{"formula": "cubic Y2O3", "sg": "Ia-3", "case": "N on O's site next to Si on Y's site, charge 0, C1 symmetry", "xc": "HSE06 at r2SCAN's lattice", "length of the defect's N-Si bond [Å]": 1.741, "average distance between the defect Si atom and 3 neighboring O atoms [Å]": 1.722}